DFT results

With r2SCAN+rVV10, we obtain for ordered InSb0.5As0.5 [#115] (T = 600 K) a Λ_median of heat-carrying phonons of 84 nm, a median vg (heat carriers) of 2.0 km s⁻¹ and a median relaxation time of heat-carrying phonons of 44 ps.
Calculations on Ba4Mn3ScO12 [#166] with r2SCAN+U yield an average phonon frequency of the Ba atoms of 99 cm^-1, an average phonon frequency of the Mn atoms of 317 cm^-1, an average phonon frequency of the Sc atoms of 240 cm^-1 and an average phonon frequency of the O atoms of 392 cm^-1.